Computed values

When a B atom (bonded to 3 C, and to O of the surface) of intact adsorbed BMe3 on hydroxylated alpha-phase Al2O3 (0001) with 15.3 × 10¹⁴ bridging OH groups per cm² (coverage 0.73 per nm²) is calculated with r²SCAN on r²SCAN+rVV10 geometries, the Bader effective charge of boron in the ground state is 2.01 e, the q_Bader(B) with the core hole (hole charge included) is 0.38 e and the extra electrons in the adsorbate's Bader volumes with the core hole relative to the ground state (overestimate of charge transfer) is 0.37.

When amorphous W2N with one added B atom (relaxed from the largest voids, mean over sites) is calculated with DFT-r2SCAN (remark: a learned potential made the glass), the atoms-in-molecules (AIM) charge on B at the saddle of the easiest diffusion jump is 0.55 e, the QTAIM atomic volume of B at the saddle point of the hop with the smallest migration barrier is 6.7 Å3, the local moment on the B atom at the top of the lowest migration barrier is 0.0 μB and the d_min(B–X), X = any atom, at the lowest-energy-barrier saddle point is 1.53 Å.

We ran DFT-r2SCAN on B(i) diffusion in tantalum nitride (P-6m2) (at rest B takes a site of N and pushes that atom out, at the highest saddle for diffusion within the (001) plane, B next to 2 N) and found that its q_Bader(B) is 0.03 e and its V_Bader(B) is 6.2 Å3.

When As on Si's site next to B on Si's site in α-quartz SiO2 (P3221) (charge 0, atom: B with 4 O at 1.42 to 1.71 Å, part of the defect) is calculated with DFT-r2SCAN, the ground-state partial charge on boron from Bader analysis is 2.42 e.

We ran DFT-r2SCAN on a complex of B at the Al position and a N vacancy defect (B(Al)–Vac(N)) in aluminum nitride (charge -1, atom: B with 2 N at 1.54 to 1.55 Å and 2 Al at 2.30 to 2.38 Å, part of the defect) and found that its ground-state partial charge on boron from Bader analysis is 0.72 e.

When a complex of C at the N position and a N vacancy defect (C(N)–Vac(N)) in boron nitride (F-43m) (charge +2) is calculated with DFT-r2SCAN, the QTAIM charge of a single B atom 1.2 Å away from the defect centre is 2.04 e, the average net Bader charge of 2 boron atoms at a distance of 2.0 Å from the defect centre is 2.12 e, the QTAIM charge of a single N atom 2.2 Å away from the defect centre is -2.20 e, the average net Bader charge of 2 boron atoms at a distance of 2.3 Å from the defect centre is 2.19 e, the QTAIM charge of a single B atom 2.7 Å away from the defect centre is 2.09 e and the average net Bader charge of 2 nitrogen atoms at a distance of 2.8 Å from the defect centre is -2.19 e.

When a B atom (in BCl2; bonded to 2 Cl, and to 2 O of the surface) of reacted BCl3 (split into BCl2 (on Hf and O) and Cl (on Hf)) on clean m-HfO2(001) (coverage 0.95 per nm²) is calculated with r²SCAN on r²SCAN+rVV10 geometries (remark: the surface is metastable, as it has a lower form; other products may be lower), the Bader effective charge of boron in the ground state is 2.23 e, the q_Bader(B) with the core hole (hole charge included) is 1.50 e and the extra electrons in the adsorbate's Bader volumes with the core hole relative to the ground state (overestimate of charge transfer) is 0.83.

When a B atom (in B2H6; bonded to 3 H, and to Si and Ti of the surface) of reacted B2H6 (rearranged) on clean C54-TiSi2(001) (coverage 0.64 per nm²) is calculated with r²SCAN on r²SCAN+rVV10 geometries (remark: the thin slab distorts; the surface is metastable, as it has a lower form; other products may be lower), the Bader effective charge of boron in the ground state is 0.78 e, the q_Bader(B) with the core hole (hole charge included) is -0.57 e and the extra electrons in the adsorbate's Bader volumes with the core hole relative to the ground state (overestimate of charge transfer) is 0.75.

We ran DFT-r2SCAN on B bound to a monovacancy in rhodium (Fm-3m) (B next to 5 Rh) and found that its q_Bader(B) is 0.31 e and its V_Bader(B) is 7.8 Å3.

We ran DFT-r2SCAN on B_Si at a single Shockley stacking fault (1SSF) of type (4,2) on (0001) in silicon carbide (P6_3mc) (6H polytype, Zhdanov numbers counted towards the Si face, charge -1) and found that its Q_Bader(B), site nearest the fault plane is 1.74 e, its distance between boron and its closest atom, for B on the site nearest the fault plane is 1.766 Å, its QTAIM charge of B at a site remote from the fault is 1.73 e and its nearest-neighbor distance of B far from the fault is 1.766 Å.

We ran DFT-r2SCAN on B bound to a monovacancy in aluminum (Fm-3m) (B next to 5 Al) and found that its q_Bader(B) is -3.13 e and its V_Bader(B) is 23.4 Å3.

When B_C at the (111) CTB in carbon (Fd-3m) (charge 0, with its carrier, as in a heavily doped crystal) is calculated with DFT-r2SCAN, the Q_Bader(B), site nearest the fault plane is 1.98 e, the distance between boron and its closest atom, for B on the site nearest the fault plane is 1.588 Å, the QTAIM charge of B at a site remote from the fault is 1.99 e, the nearest-neighbor distance of B far from the fault is 1.576 Å and the ΔV_rel at a site remote from the fault plane is 1.8 Å3.

We ran r²SCAN (VASP) on boron replacing indium at the intrinsic stacking fault on the (111) plane in indium phosphide (F-43m) (charge 0) and found that its Q_Bader(B), site nearest the fault plane is 0.5 e, its closest boron–phosphorus contact at the position nearest the plane of the fault is 2.088 Å, its off-center displacement of B at the site closest to the fault plane is 0.02 Å, its QTAIM charge of B at a site remote from the fault is 0.5 e, its d_min(B–P) far from the fault is 2.085 Å and its off-site shift Δr(B) at a site remote from the fault is 0.00 Å.

We ran DFT-r2SCAN on the B interstitial (B(i)) in copper (Fm-3m) (most stable site, B next to 6 Cu) and found that its q_Bader(B) is -0.22 e and its V_Bader(B) is 7.2 Å3.